First-principles data

Compound & Symmetry & Case & Theory & Remark & Result \\
\hline
W3Mn & Pm-3n & on the lattice of W3Re & revPBE & - & density of states within about 0.2 eV of the Fermi level 1.006 states/eV per atom; spin polarisation near the Fermi level 52.14 %; largest spin moment on one atom 1.714 μB \\
CoPd3Ni2 & C2/m & -4.5% uniaxial strain along [001], other dimensions held & LDA & - & density of states within about 0.2 eV of the Fermi level 1.249 states/eV per atom; spin polarisation near the Fermi level -65.45 %; largest spin moment on one atom 1.808 μB; energy relative to the unstrained cell 33.51 meV/atom; uniaxial stress, positive in tension -20.44 GPa \\
Sr₂WO₄ & I4/mmm, no. 139 & at 6 GPa & GGA-PBEsol & - & density of states within about 0.2 eV of the Fermi level 0.314 states/eV per atom \\
CoAs & P63/mmc & - & GGA-PBEsol & - & density of states within about 0.2 eV of the Fermi level 0.617 states/eV per atom; mean Fermi velocity 4.930 10⁵ m/s \\
HgGeSeTe & P4/mmm & on the lattice of HgSnSeTe & GGA-PBEsol & - & density of states within about 0.2 eV of the Fermi level 0.321 states/eV per atom; mean Fermi velocity 6.099 10⁵ m/s \\
WMoN₂ & P3m1, no. 156 & - & PW91 & - & density of states within about 0.2 eV of the Fermi level 0.619 states/eV per atom \\
Eu₂SeTe & R3̄m, no. 166 & -1.6% biaxial strain in the (0001) plane & GGA-PBE & doubtful & density of states within about 0.2 eV of the Fermi level 0.650 states/eV per atom; spin polarisation near the Fermi level 85.16 % \\
TiLuO₃ & P3m1, no. 156 & at 5 GPa & GGA-PBE & - & density of states within about 0.2 eV of the Fermi level 0.407 states/eV per atom; spin polarisation near the Fermi level 96.99 %; largest spin moment on one atom 0.875 μB \\
Hf₃TiB₄ & Cmmm, no. 65 & on the lattice of Hf3TiC4 & GGA-PBEsol & - & density of states within about 0.2 eV of the Fermi level 0.468 states/eV per atom \\
PbSi₂CGe₂ & P3m1, no. 156 & -0.8% biaxial strain in the (0001) plane & rVV10 & - & density of states within about 0.2 eV of the Fermi level 0.270 states/eV per atom; energy relative to the unstrained cell 1.371 meV/atom; mean in-plane stress, positive in tension -1.315 GPa \\
Au₃Cu₄ & Imm2, no. 44 & +2% biaxial strain in the (001) plane, other dimensions held & GGA-PBEsol & - & density of states within about 0.2 eV of the Fermi level 0.286 states/eV per atom; energy relative to the unstrained cell 9.652 meV/atom \\
CoPt3SiGe3 & Pm & on the lattice of CoNi3SiGe3 & LDA & - & density of states within about 0.2 eV of the Fermi level 0.235 states/eV per atom \\